First-principles data

Crystal; System; Theory; Remark; ¹⁷O quadrupole coupling C_Q (eQV_zz/h) [MHz]
amorphous oxide with a metal composition of In:Ga:Zn = 1:3:6; "O atom (bonded to 1 In and 2 Ga; 3.00 Å from the defect) at an O vacancy with one H 2.9 Å away (charge -1; as H on metal; the missing O was bonded to 1 Ga and 2 Zn; the metals nearest to the vacant site are Ga at 1.5 Å, Zn at 1.7 Å, Zn at 1.8 Å, Zn at 2.7 Å and Ga at 3.3 Å)"; HSE06 on r2SCAN geometries; "such values missed their lab check; a learned potential made the glass; metals trap two of the electrons, and in HSE06 such forms are almost never as stable as charge +1"; 5.22
a-Ga-Zn-O (cation ratio Ga:Zn = 1:5); O atom (bonded to 1 Ga and 3 Zn at 1.87 to 2.09 Å) (the lower in coupling of 2 such), quenched structure 4, no defects; HSE06 on r2SCAN geometries; "such values missed their lab check; a learned potential made the glass"; 2.29
amorphous In-Ga-Zn oxide (In:Ga:Zn = 2:1:3); "O atom (bonded to 2 Ga and 1 Zn; 2.94 Å from the defect) at interstitial H (charge -1; as H on metal; nearest metals Zn at 1.7 Å, Ga at 1.8 Å, In at 2.6 Å, Ga at 3.0 Å and Zn at 3.0 Å)"; HSE06 on r2SCAN geometries; "such values missed their lab check; a learned potential made the glass; usually not the lowest form at this charge"; 5.75
amorphous In-Ga-Zn oxide (In:Ga:Zn = 1:1:4); "O atom (bonded to 1 Ga and 3 Zn; 2.89 Å from the defect) at interstitial H (charge -1; as a hydroxyl; nearest metals Zn at 2.5 Å, Zn at 2.7 Å, Zn at 2.8 Å, Zn at 2.8 Å and Ga at 3.0 Å)"; HSE06 on r2SCAN geometries; "such values missed their lab check; a learned potential made the glass; metals trap two of the electrons, and in HSE06 such forms are almost never as stable as charge +1"; -2.48